At the PBEsol+SOC level, Pt4Fe2MoCu [P4/mmm] ((001) biaxial strain, ε = +1.5%) shows a magnetic moment per atom of 0.85 μB per atom.

According to MACE-MPA-0 (machine-learned potential), Zr2TiHfO2 [Pm] (Pm site ordering, fraction of unlike pairs = 46%) has a cell volume per atom of 15.0 A^3/atom.